First-principles data

bare GaP(110) surface, neutral B atom on Ga's site, in-plane supercell area 1.25 nm² by r2SCAN+rVV10 → average B-host bond distance d_avg (surface atomic layer) 1.96 Å, mean B–host bond length with B one atomic layer below the topmost layer 2.05 Å, average boron–host bond length (boron in the third atomic layer) 2.06 Å, mean length of the B atom's bonds to the host in the fourth atomic layer 2.06 Å, average bond length between a B atom in the sixth atomic layer and its host neighbors 2.07 Å